First-principles data

scandium tantalate (space group No. 115)
functional: GW (G₀W₀@PBE)
calculated minimum direct energy gap: 4.191 eV

ordered Sc$_{0.5}$Al$_{0.5}$N (space group No. 123)
functional: r2SCAN0
calculated minimum direct energy gap: 2.904 eV

magnesia, -1.6% (001) biaxial strain
functional: GW (G₀W₀@LDA)
calculated minimum direct energy gap: 7.402 eV
experiment: unstrained MgO (Fm-3m): band gap = 7.7 eV (approximate)

SnPtSe$_{4}$, atomically thin sheet
functional: HSEsol
calculated minimum direct energy gap: 1.957 eV

tin(IV) sulfide (space group No. 122)
functional: PBE0@PBE
calculated minimum direct energy gap: 3.464 eV
experiment: SnS2 (CdI2 type (C6), P-3m1): smallest direct gap = 2.88 eV (direct transition, optical absorption)

YScInN$_{3}$ (space group No. 8)
functional: AM05
calculated minimum direct energy gap: 0.963 eV

ScInAl$_{2}$O$_{6}$ (space group No. 146), -2% (10$\bar{1}$0) biaxial strain
functional: PBEsol
calculated minimum direct energy gap: 3.378 eV

SrGaGeH (space group No. 156)
functional: HSE06
calculated minimum direct energy gap: 1.229 eV